DFT results

Compound & Space group & Functional & Result \\
\hline
Ir$_{2}$S$_{6}$Ta$_{9}$ & P$\bar{6}$2m & r2SCAN meta-GGA & interband ε2 (3 eV) 17; interband ε2 (5 eV) 10 \\
DyCuPb & P63/mmc & r2SCAN meta-GGA & interband ε2 (0.5 eV) 18; interband ε2 (0.75 eV) 21; interband ε2 (1 eV) 50; interband ε2 (1.25 eV) 29; interband ε2 (1.5 eV) 25; interband ε2 (2 eV) 16 \\
Rb2SrInSb2 & Ibam & r2SCAN+rVV10 & interband ε2 (0.5 eV) 1.3; interband ε2 (0.75 eV) 0.33; interband ε2 (1 eV) 3.1; interband ε2 (1.25 eV) 6.3; interband ε2 (1.5 eV) 5.1; interband ε2 (2 eV) 9.5 \\
ordered Ti$_{2}$Ga$_{0.5}$Al$_{2.5}$ & P4/m & r2SCAN meta-GGA & interband ε2 (3 eV) 14; interband ε2 (5 eV) 11 \\
ErAl₂Ge₂ & P-3m1, #164 & r2SCAN meta-GGA & interband ε2 (0.5 eV) 12; interband ε2 (0.75 eV) 16; interband ε2 (1 eV) 22; interband ε2 (1.25 eV) 13; interband ε2 (1.5 eV) 13; interband ε2 (2 eV) 14 \\
Ag$_{2}$Ca$_{2}$In & P4/mbm & r2SCAN meta-GGA & interband ε2 (3 eV) 5.2; interband ε2 (5 eV) 3.5 \\
Ti₃AlO & Cmcm, #63 & r2SCAN meta-GGA & interband ε2 (0.5 eV) 60; interband ε2 (0.75 eV) 43; interband ε2 (1 eV) 29; interband ε2 (1.25 eV) 24; interband ε2 (1.5 eV) 22; interband ε2 (2 eV) 21 \\
Sc2ZrC2 & R-3m & r2SCAN meta-GGA & interband ε2 (0.5 eV) 24; interband ε2 (0.75 eV) 15; interband ε2 (1 eV) 14; interband ε2 (1.25 eV) 12; interband ε2 (1.5 eV) 9.7; interband ε2 (2 eV) 7.3 \\